DFT results

aqueous species Sn(H<sub>2</sub>PO<sub>4</sub>)(H<sub>2</sub>O)<sub>4</sub>⁺, roughly square pyramidal, singlet, ligand bound by 1 phosphoryl O, protonated at phosphoryl O ×2; ligand, in any protonation state: phosphate by B3LYP-D4/C-PCM with 12 explicit outer waters → average Sn–O(phosphoryl) bond length 2.160 Å, mean Sn–O(aqua) distance 2.589 Å, H-bond count with outer waters (solute as donor) 8, count of accepted hydrogen bonds from outer-sphere water 5
[Sn(HPO<sub>4</sub>)(OH)<sub>2</sub>]²⁻ dianion in the aqueous phase, trigonal pyramidal, singlet, ligand bound by 1 phosphoryl O, protonated at phosphoryl O; ligand, in any protonation state: phosphate by B3LYP-D4/C-PCM with 12 explicit outer waters → average Sn–O(phosphoryl) bond length 2.209 Å, average Sn–O(hydroxide) bond length 2.146 Å, H-bond count with outer waters (solute as donor) 0.00, count of accepted hydrogen bonds from outer-sphere water 10